Computed values

crystal	system	theory	remark	result
amorphous mixed oxide of indium, gallium and zinc in the atomic proportions 3:1:2	In atom (bonded to 6 O; 3.28 Å from the defect) at an O vacancy with one H 2.3 Å away (charge -1; as H on metal; the missing O was bonded to 3 In and 1 Ga; the metals nearest to the vacant site are Ga at 1.8 Å, In at 2.1 Å, In at 2.3 Å, In at 2.7 Å and Zn at 3.0 Å)	HSE06 on r²SCAN geometries	such values missed their lab check, which had only other elements; a learned potential made the glass; the structure isn't a minimum in HSE06; it may ionize in a larger cell; metals trap two of the electrons, and in HSE06 such forms are almost never as stable as charge +1	quadrupole coupling constant C_Q of ¹¹⁵In -273 MHz
amorphous indium zinc oxide with an atomic In:Zn ratio of 2:1	In atom (bonded to 5 O; 2.68 Å from the defect) at an O vacancy holding one H (charge +1; as H on metal; the missing O was bonded to 3 In and 1 Zn; nearest metals In at 2.0 Å, Zn at 2.2 Å, In at 2.2 Å, In at 2.7 Å and Zn at 3.3 Å)	LAK on r²SCAN geometries	such values missed their lab check, which had only other elements; a learned potential made the glass	quadrupole coupling constant C_Q of ¹¹⁵In 135 MHz
amorphous indium zinc oxide with an atomic In:Zn ratio of 1:1	In atom (bonded to 5 O and 1 H; to 5 O without the defect; 2.21 Å from the defect) at an O vacancy holding one H (charge +1; as H on metal; the missing O was bonded to 1 In and 2 Zn; nearest metals Zn at 1.7 Å, Zn at 1.9 Å, In at 2.2 Å, Zn at 3.3 Å and Zn at 3.5 Å)	DFT-r2SCAN	such values missed their lab check, which had only other elements; a learned potential made the glass	quadrupole coupling constant C_Q of ¹¹⁵In 316 MHz; quadrupolar asymmetry 0.11
amorphous mixed oxide of indium, gallium and zinc in the atomic proportions 2:3:1	In atom (bonded to 5 O at 2.04 to 2.14 Å), defect-free, melt-quenched sample 4	HSE06 on r²SCAN geometries	such values missed their lab check, which had only other elements; a learned potential made the glass	quadrupole coupling constant C_Q of ¹¹⁵In 187 MHz
amorphous indium zinc oxide with an atomic In:Zn ratio of 5:1	In atom (neighbours O at 2.01, 2.07, 2.08 and 2.13 Å; nearest metal In at 3.42 Å; 2.41 Å from the defect) at an O vacancy (charge +2; the missing O was bonded to 4 In; nearest metals In at 2.4 Å, In at 2.4 Å, In at 2.6 Å, In at 2.7 Å and In at 3.6 Å)	HSE06 on r²SCAN geometries	such values missed their lab check, which had only other elements; a learned potential made the glass	quadrupole coupling constant C_Q of ¹¹⁵In -272 MHz; quadrupolar asymmetry 0.80
amorphous In-Ga-Zn oxide (In:Ga:Zn = 5:1:3)	In atom (bonded to 5 O and 1 H; to 5 O without the defect; 2.00 Å from the defect) at interstitial H (charge -1; as H on metal; nearest metals In at 1.8 Å, In at 2.0 Å, Zn at 2.5 Å, Zn at 2.7 Å and In at 2.9 Å)	DFT-r2SCAN	such values missed their lab check, which had only other elements; a learned potential made the glass; usually not the lowest form at this charge	quadrupole coupling constant C_Q of ¹¹⁵In 194 MHz; quadrupolar asymmetry 0.75
amorphous indium gallium oxide with an atomic In:Ga ratio of 2:1	In atom (bonded to 5 O; to 6 O without the defect; 2.56 Å from the defect) at an O vacancy holding one H (charge +1; as H on metal; the missing O was bonded to 4 In; nearest metals In at 2.2 Å, In at 2.2 Å, In at 2.5 Å, In at 2.6 Å and Ga at 3.6 Å)	DFT-r2SCAN	such values missed their lab check, which had only other elements; a learned potential made the glass	quadrupole coupling constant C_Q of ¹¹⁵In 326 MHz; quadrupolar asymmetry 0.43
amorphous In-Zn oxide (In:Zn = 1:2)	In atom (bonded to 5 O at 2.08 to 2.20 Å), defect-free, quenched sample 3	DFT-r2SCAN	such values missed their lab check, which had only other elements; a learned potential made the glass	quadrupole coupling constant C_Q of ¹¹⁵In -187 MHz; quadrupolar asymmetry 0.73
amorphous In-Ga-Zn oxide (In:Ga:Zn = 4:1:1)	In atom (bonded to 5 O at 2.04 to 2.43 Å), defect-free, quenched sample 6	HSE06 on r²SCAN geometries	such values missed their lab check, which had only other elements; a learned potential made the glass	quadrupole coupling constant C_Q of ¹¹⁵In -316 MHz
amorphous mixed oxide of indium, gallium and zinc in the atomic proportions 3:1:1	In atom (bonded to 5 O; to 6 O without the defect; 3.86 Å from the defect) at an O vacancy holding one H (charge -1; as H on metal; the missing O was bonded to 4 In; nearest metals In at 2.1 Å, In at 2.1 Å, In at 2.5 Å, In at 2.6 Å and In at 2.8 Å)	DFT-r2SCAN	such values missed their lab check, which had only other elements; a learned potential made the glass; it may ionize in a larger cell; metals trap two of the electrons, and in HSE06 such forms are almost never as stable as charge +1; the sign means little, as η is near 1	quadrupole coupling constant C_Q of ¹¹⁵In -191 MHz; quadrupolar asymmetry 0.98
amorphous indium gallium oxide with an atomic In:Ga ratio of 1:5	In atom (bonded to 5 O at 2.08 to 2.27 Å), defect-free, melt-quenched sample 6	DFT-r2SCAN	such values missed their lab check, which had only other elements; a learned potential made the glass	quadrupole coupling constant C_Q of ¹¹⁵In -110 MHz; quadrupolar asymmetry 0.86
amorphous In-Ga oxide (In:Ga = 3:1)	In atom (bonded to 6 O; 3.01 Å from the defect) at an O vacancy with one H 2.3 Å away (charge -1; as H on metal; the missing O was bonded to 4 In; the metals nearest to the vacant site are Ga at 1.6 Å, In at 2.2 Å, In at 2.3 Å, In at 2.6 Å and In at 3.7 Å)	HSE06 on r²SCAN geometries	such values missed their lab check, which had only other elements; a learned potential made the glass; it may ionize in a larger cell; metals trap two of the electrons, and in HSE06 such forms are almost never as stable as charge +1	quadrupole coupling constant C_Q of ¹¹⁵In 231 MHz
amorphous indium gallium oxide with an atomic In:Ga ratio of 1:2	In atom (bonded to 5 O at 2.05 to 2.19 Å), defect-free, melt-quenched sample 3	DFT-r2SCAN	such values missed their lab check, which had only other elements; a learned potential made the glass	quadrupole coupling constant C_Q of ¹¹⁵In 171 MHz; quadrupolar asymmetry 0.31
amorphous mixed oxide of indium, gallium and zinc in the atomic proportions 10:1:1	In atom (bonded to 5 O at 2.08 to 2.17 Å), defect-free, melt-quenched sample 7	HSE06 on r²SCAN geometries	such values missed their lab check, which had only other elements; a learned potential made the glass	quadrupole coupling constant C_Q of ¹¹⁵In 164 MHz
amorphous mixed oxide of indium, gallium and zinc in the atomic proportions 3:2:1	In atom (bonded to 6 O at 2.07 to 2.51 Å), defect-free, melt-quenched sample 4	HSE06 on r²SCAN geometries	such values missed their lab check, which had only other elements; a learned potential made the glass	quadrupole coupling constant C_Q of ¹¹⁵In -340 MHz
amorphous In2O3	In atom (bonded to 6 O at 2.07 to 2.52 Å), defect-free, quenched sample 7	HSE06 on r²SCAN geometries	such values missed their lab check, which had only other elements; a learned potential made the glass; the sign means little, as η is near 1	quadrupole coupling constant C_Q of ¹¹⁵In 288 MHz